DFT results

Task: estimate the PBEsol on r2SCAN geometries result for Al replacing Zr (AlZr) in orthorhombic zirconium silicide ZrSi₂ (space group Cmcm, #63) (rich limits from the elemental reference phases or the onset of spontaneous vacancy formation, neglecting secondary compound phases) (remark: not checked against measurements).
Answer: solution energy (Zr-rich, Al from bulk Al) 3.92 eV and solution energy (Si-rich, Al from bulk Al) 1.64 eV

Q: What does r2SCAN-D4/SMD//B3LYP-D4 with 12 explicit outer waters give for the equilibrium [Ce(C₂O₄)₂(H₂O)₄]⁻(aq) + H₂O ⇌ [Ce(C₂O₄)₂(OH)(H₂O)₄]²⁻(aq) + H⁺(aq) (ligand, in any protonation state: oxalate) (remark: the same calculation in ωB97M-V/SMD missed its lab check; the method's mean absolute error on like measurements is 2.6 log units; Ce's f orbital was held fixed, which can move it by several kJ/mol)?
A: The pKa at 25 °C is 9.5.

Q: What does HSE06 on r2SCAN geometries give for an In atom (bonded to 6 O at 2.09 to 2.41 Å) in a-InZnO (In:Zn = 1:2) (sample 4, generated by quenching, no defect introduced) (remark: such values missed their lab check, which had only other elements; a learned potential made the glass)?
A: The quadrupole coupling C_Q of ¹¹⁵In is 348 MHz.

Task: estimate the PBEsol result for Ti substituting for W at the coincidence interface of tetragonal WSi2(110) with Ti-terminated TiN(111) (one impurity atom per 0.71 nm², near-coincidence match of 4:9 surface cells, in-plane rotation 0.2°, misfit accommodated by straining TiN 1.2% and 0.4%) (remark: the same calculation in r2SCAN missed its lab check; an idealized interface, with no sites tried inside the TiN; the conductor would break within itself first).
Answer: Rice-Wang change in the work of separation per solute atom (negative if embrittling) (solute on the WSi2 fracture surface) -0.52 eV

Task: estimate the optB88-vdW on rev-vdW-DF2 geometries result for an ordered monolayer of the thiol C6H6S (R-SH → RS* + ½ H2, R = phenyl) on pristine (100) face of TiC (4.29 molecules/nm², 2 per cell) (remark: not checked against measurements).
Answer: reaction energy per molecule (from the uncoated surface and the gas, negative if favourable) -1.09 eV

Task: estimate the HSE06-D3(BJ)//r2SCAN+rVV10 with a ωB97M-V cluster correction result for the reaction N-H* + Si(NCO)4 → N-Si(NCO)3* + HNCO (first ligand exchange) on NH₂/NH-terminated β-Si₃N₄(0001) (6.0 and 6.0 nm⁻², respectively) (simulation cell of area 1.50 nm²) (remark: not checked against measurements).
Answer: adsorption energy before reaction (negative if bound) -0.78 eV, reaction energy (from the separated reactants to the separated products) -0.62 eV, reaction energy (from the separated reactants to the adsorbed products, before desorption) -1.13 eV and desorption energy of the gaseous product 0.51 eV

Task: estimate the r²SCAN result for a pair of substitutional copper (replacing ruthenium) and interstitial nitrogen atoms in cubic Ru-Al compound RuAl (space group Pm3̄m, #221) (CsCl structure type, 108-site supercell model, r = 3.72 Å, 1 common host neighbor, N next to 2 Al and 4 Ru) (remark: not checked against measurements).
Answer: binding energy (positive if they attract) -0.107 eV

Q: What does HSE06 give for W on Hf's site in HfZrO4 (space group Pc) (polar orthorhombic phase, Hf and Zr in alternate (001) planes, charge +1, spin 1/2, about C1 symmetry, nucleus: Zr with 7 O at 2.03 to 2.28 Å, 3.49 Å from the atom with the most spin) (remark: hardly checked against measurements for such a metal; the isotropic part is numerically unsure by about 3 MHz; the isotropic part lacks core polarization)?
A: The principal ⁹¹Zr hyperfine value (smallest in size) is -7.62 MHz, the principal ⁹¹Zr hyperfine value (middle in size) is -8.31 MHz and the principal ⁹¹Zr hyperfine value (largest in size) is -9.08 MHz.